DFT results

According to MACE-MPA-0 (machine-learned potential), Hf3Zr3CoSb2 (space group P-62m) has a B<sub>0</sub> of 122 GPa. According to r2SCAN, Ba3Pd3GaSi2Ge6 (space group Fmm2) has a mean nearest-neighbour (NN) distance of gallium for a coordination number of 5 of 2.755 angstrom.